NaRe3As2 in C2/m | DFT-r2SCAN | volume: 18.5 A^3/atom
Ca4Ta6O19 in I23 | DFT-r2SCAN | bulk modulus K: 103 GPa
Ir$_{2}$W in Cmcm | DFT-r2SCAN | G-modulus: 205 GPa | Young's modulus: 520 GPa
In$_{2}$Hg$_{2}$Na in I4/mmm | r2SCAN+rVV10 | bulk modulus K: 36 GPa
AgZnGa in F-43m | DFT-r2SCAN | formation energy per atom: 0.11 eV per atom
HfMnBr$_{6}$ in P$\bar{3}$1c | r2SCAN+rVV10 | total magnetic moment per atom: 0.00 μB/atom
BeHgTe2 in I-42d | DFT-HSE06 | valence-band N$_{v}$*K* at the HSE06 level: 1.4 | m$_{h}$* in the lightest direction (HSE06): 0.43 m_0 | largest principal hole effective mass (HSE06): 0.46 m_0 | minimum same-k energy spacing between the topmost valence band and the next near the valence band maximum in HSE06: 0.01 eV | assured N$_{v}$*K* for holes (HSE06): 1.4 | assured valence-band density of states effective mass at the HSE06 level: 0.57 m_0
Ge$_{4}$SeS$_{3}$ in P$\bar{1}$, point defect Ag$_{\mathrm{Ge}}$ | r2SCAN+rVV10, against HSE06's band edges | ionisation energy of the defect's deepest level with respect to the closer band edge: 0.13 eV | photon energy ħω_max at the maximum of the defect emission band: 1.04 eV | classical capture barrier height in the configuration coordinate diagram: 0.74 eV
HfZr7 in Immm, (010) surface | DFT-r2SCAN (remark: on the Zr side of (010), with the saddle 0.84 eV below the gas) | dissociative adsorption barrier of gas-phase H$_{2}$O (r2SCAN): 0.00 eV
Mg2Pd5Sb in Pbam | RPBE | E$_{ad}$ of H using RPBE: -0.62 eV
Au$_{2}$GeO$_{3}$ in P2$_{1}$2$_{1}$2$_{1}$ | evGW0 | computed energy gap: 1.70 eV
ScCu$_{16}$La$_{15}$O$_{48}$ in R3 | r2SCAN+U | crystallographic density D$_{x}$: 7.07 g/cm³ | E$_{hull}$ (compound itself excluded from the hull): 35 meV/atom
LiU3O8 in Amm2 | DFT-HSE06 | max. atomic moment: 0.88 Bohr magnetons | saturation magnetization: 0.00 T | energy change from FM to the most stable non-FM ordering: -5 meV per magnetic atom
Be$_{8}$Si$_{7}$CAs$_{4}$P$_{12}$ in P1 | DFT-HSE06 | bandgap calculated with spin–orbit coupling (SOC): 1.61 eV | crystallographic density D$_{x}$: 2.99 g/cm³ | E$_{hull}$ (compound itself excluded from the hull): 87 meV/atom
HfZrC in C2/m | DFT-r2SCAN | volume: 16.8 A^3/atom
AgCuGa2Se4 in I-4 | DD-r2SCANH with spin-orbit coupling | DD-r2SCANH minimum direct gap minus fundamental gap: 0.00 eV
β-Ba$_{3}$YB$_{3}$O$_{9}$, point defect O$_{\mathrm{i}}$ | DFT-r2SCAN | O–host binding energy for a single guest atom: -0.98 eV | lattice volume expansion due to a single oxygen interstitial: 11.4 Å^3 | net cell magnetic moment change ΔM for one added O atom: 0.00 Bohr magnetons
Zn$_{3}$K$_{2}$Se$_{4}$ in Ibam | DFT-r2SCAN | bulk modulus K: 28 GPa
Hf6N5 in C2/m | DFT-PBEsol | total magnetic moment per atom: 0.00 μB/atom
Sc$_{6}$N$_{5}$ in C2/m, (10$\bar{1}$) surface | r2SCAN+rVV10 | surface energy σ: 1.58 J m⁻²
PdSbTe in P2$_{1}$3, (100) surface | PET-MAD, on structures that it relaxed and DFT didn't (remark: on (100), O next to Sb, H to Pd) | activation energy for dissociative chemisorption of H$_{2}$O(g) (ML potential energies and geometries): 1.16 eV | MLIP activation barrier E$_{a}$ for dissociation of adsorbed H$_{2}$O at MLIP-optimized geometries: 1.36 eV | transition-state energy for H$_{2}$O dissociation (MLIP energies and geometries): 1.16 eV | MLIP energy of adjacent coadsorbed H$_{2}$O fragments (MLIP-relaxed structures): 0.51 eV
Cu16Cd7FeSn8Te16S16 in Fmm2 | r2SCAN+rVV10 | bulk modulus K: 61 GPa
orthorhombic SnZnN$_{2}$ in Pna2$_{1}$, species: N2 | DFT-r2SCAN | mean reaction energy for full N$_{2}$ release: 0.36 eV per molecule | theoretical gravimetric N$_{2}$ release capacity: 13.2 %
Sr$_{3}$As$_{2}$O$_{8}$ in R$\bar{3}$m | r2SCAN+rVV10 | formation energy per atom: -2.58 eV per atom [measured: formation enthalpy -3317.1 kJ/mol (298 K)]